Formula  Space group  Case  Theory  Remark  Result
B2PAs  P-4m2  at 16 GPa  PBEsol  -  softest optical mode frequency at q = 0 (negative if unstable) 239.3 cm⁻¹
Hf3Ru2Fe  P4/mmm  -  r2SCAN  -  softest optical mode frequency at q = 0 (negative if unstable) 72.82 cm⁻¹
ordered Hf0.5Ti0.5Ru  Fm-3m  +1.2% biaxial strain in the (001) plane  PBEsol  -  electronic DOS in a window of about ±0.2 eV centered on the Fermi energy 0.222 states/eV per atom; strain energy per atom 6.298 meV/atom; mean in-plane stress σ∥ (positive = tensile) 5.396 GPa
Cd5STe4  R3m  +1.6% uniaxial strain along [1-100], other dimensions held  CHGNet 0.3.0 (machine-learned potential)  without LO-TO splitting  maximum zone-center phonon frequency (no LO-TO splitting) 195 cm⁻¹
alpha-CuInSe2  -  -  r2SCAN  -  softest optical mode frequency at q = 0 (negative if unstable) 57.93 cm⁻¹
RhPt2Zn  Cmmm  -4.5% biaxial strain in the (001) plane  PBEsol  without LO-TO splitting  maximum zone-center phonon frequency (no LO-TO splitting) 265 cm⁻¹
Al5PBi2Sb2  R3m  +0.8% biaxial strain in the (0001) plane  r2SCAN  -  strain energy per atom 1.367 meV/atom; mean in-plane stress σ∥ (positive = tensile) 0.942 GPa
Na2La2Se3S  Cm  -  PBEsol+D3(BJ)  -  enthalpy of formation -1.85 eV atom⁻¹
MoPt2S6  C2/m  -  PBEsol+SOC  -  calculated band gap 0.00 eV
Y2PdAg  P4/mmm  -  r2SCAN  -  length of lattice vector a 3.566 angstrom; lattice parameter c 7.113 angstrom; density ρ 7.199 g/cm^3; average nearest-neighbor distance ⟨dNN⟩ 3.064 angstrom
Ti3In  Pm-3m  -  LDA  -  electronic DOS in a window of about ±0.2 eV centered on the Fermi energy 0.985 states/eV per atom
Rb2AsCl5  I4mm  -  PBEsol  without LO-TO splitting  maximum zone-center phonon frequency (no LO-TO splitting) 374 cm⁻¹
CuGe2Sb3  Cm  -  r2SCAN+SOC  -  electronic DOS in a window of about ±0.4 eV centered on the Fermi energy 0.163 states/eV per atom
Zn2HgSe2Te  Cm  +2.25% shear strain between [100] and [010]  SOGGA  -  softest optical mode frequency at q = 0 (negative if unstable) 17.75 cm⁻¹
CuF3  R-3c  -1.2% biaxial strain in the (10-10) plane  WC  -  cell volume per atom 10.9 Å³/atom
ordered SnS0.4Se0.4Te0.2  R3m  -  r2SCAN  -  cell volume per atom 27.7 Å³/atom
MAX-phase Zr2GaC  -  -  rev-vdW-DF2  -  enthalpy of formation -0.81 eV atom⁻¹
TaCo2Ni  P4/mmm  on the lattice of TaRh2Ni  LDA (VWN)  -  net magnetization 0.20 μB/atom
Sc3Si5  P-62m  -  r2SCAN  -  length of lattice vector a 6.299 angstrom; lattice parameter c 3.886 angstrom; density ρ 3.423 g/cm^3; average nearest-neighbor distance ⟨dNN⟩ 2.546 angstrom
MgTiIrZn  F-43m  -  optPBE-vdW  -  cell volume per atom 15.5 Å³/atom
LuAsO4  P4/nbm  -  PBEsol  -  softest optical mode frequency at q = 0 (negative if unstable) 108.7 cm⁻¹; relative permittivity εr (electronic contribution, averaged over directions) 4.267; long-wavelength refractive index n∞ averaged over polarisation directions 2.066; extraordinary minus ordinary refractive index 0.039
Mg5ZnTe3Se3  R3  -  GLLB-SC  -  electron effective mass 0.22 m0
InGe2Te3  P-3m1  on the lattice of InSn2Te3  r2SCAN  -  ρλ along the c-axis 20.70 10⁻¹⁶ Ω m²
In4P2BiSb  P3m1  -  r2SCAN+D3(BJ)  doubtful: it includes the strain energy of another functional's geometry  enthalpy of formation -0.16 eV atom⁻¹